Simulation summary

We ran LDA on CaCoNiSi₂ [No. 119] and found that its lowest zone-center optical phonon frequency (negative if imaginary) is 198.7 cm⁻¹.
We ran PBEsol on Hf₄NiGa [No. 124] and found that its lowest zone-center optical phonon frequency (negative if imaginary) is 71.05 cm⁻¹.
We ran r2SCAN on CmCl3 [P63/m] (+2.4% shear strain between [11-20] and [1-100]) and found that its lowest zone-center optical phonon frequency (negative if imaginary) is 63.67 cm⁻¹.
We ran r²SCAN+D3(BJ) on α-UH₂O₄ and found that its lowest zone-center optical phonon frequency (negative if imaginary) is 54.66 cm⁻¹, its mean clamped-ion dielectric constant is 3.887 and its long-wavelength index of refraction (isotropic average) is 1.972. In experiments on UH2O4 (β, Pbca), the refractive index is 1.735 (at 589 nm, least principal value).
We ran PBEsol on CuCo₅ [No. 65] and found that its lowest zone-center optical phonon frequency (negative if imaginary) is 172.3 cm⁻¹.
When SrZnBiH [No. 156] is calculated with PBEsol, the lowest zone-center optical phonon frequency (negative if imaginary) is 98.57 cm⁻¹.
When TiIrCoPt [No. 216] is calculated with MACE-MPA-0 (machine-learned potential), the lowest zone-center optical phonon frequency (negative if imaginary) is 101.4 cm⁻¹.
When Ga2Te5 [Cmc21] is calculated with PET-MAD-S 1.6+D3(BJ) (machine-learned potential), the lowest zone-center optical phonon frequency (negative if imaginary) is 18.60 cm⁻¹.
When PtTlSe [C2/m] is calculated with PBEsol, the lowest zone-center optical phonon frequency (negative if imaginary) is 50.21 cm⁻¹.
We ran PBEsol on Cs₃NaAu₂Sb₂ [No. 6] and found that its lowest zone-center optical phonon frequency (negative if imaginary) is 33.50 cm⁻¹.
We ran PBEsol on BaPd2 [P6/mmm] and found that its lowest zone-center optical phonon frequency (negative if imaginary) is 71.82 cm⁻¹.
When ordered Ca₀.₂Sr₀.₈O [No. 12] is calculated with rigid-ion Morse (force field), the lowest zone-center optical phonon frequency (negative if imaginary) is 93.31 cm⁻¹.
When BaHgZn₂ [No. 160] is calculated with PET-MAD-S 1.6 (machine-learned potential), the lowest zone-center optical phonon frequency (negative if imaginary) is 61.45 cm⁻¹.
When Ti2Co3NiSi4 [C222] is calculated with SevenNet-l3i5 (machine-learned potential), the lowest zone-center optical phonon frequency (negative if imaginary) is 41.36 cm⁻¹.
We ran PET-MAD-S 1.6 (machine-learned potential) on CaLaSe2 [P4/mmm] and found that its lowest zone-center optical phonon frequency (negative if imaginary) is 77.19 cm⁻¹.
We ran PET-MAD-S 1.6 (machine-learned potential) on La₂Rh₃Hg [No. 166] and found that its lowest zone-center optical phonon frequency (negative if imaginary) is 44.84 cm⁻¹.
We ran PET-OMat-S (machine-learned potential) on ordered ErTe₀.₅S₀.₅ [No. 166] and found that its lowest zone-center optical phonon frequency (negative if imaginary) is 98.94 cm⁻¹.
We ran EAM (force field) on Pt₃Ag₂Cu₂ [No. 12] and found that its lowest zone-center optical phonon frequency (negative if imaginary) is 68.09 cm⁻¹.
When Ca₂IrO₄ [No. 139] is calculated with LDA, the lowest zone-center optical phonon frequency (negative if imaginary) is -101.8 cm⁻¹.
When TiSi3TaC5 [P3m1] is calculated with MACE-MPA-0 (machine-learned potential), the lowest zone-center optical phonon frequency (negative if imaginary) is 69.86 cm⁻¹.
We ran HSE06 on Sc2PbSb [Cmcm] and found that its lowest zone-center optical phonon frequency (negative if imaginary) is 33.88 cm⁻¹.
We ran SevenNet-l3i5 (machine-learned potential) on Ru3Si4 [C2/m] and found that its lowest zone-center optical phonon frequency (negative if imaginary) is 66.16 cm⁻¹.
We ran PET-MAD-S 1.6 (machine-learned potential) on AgAuGa₂Te₈ [No. 2] and found that its lowest zone-center optical phonon frequency (negative if imaginary) is 40.82 cm⁻¹.
When FeAl₅ [No. 189] is calculated with SevenNet-0 (machine-learned potential), the lowest zone-center optical phonon frequency (negative if imaginary) is 143.8 cm⁻¹.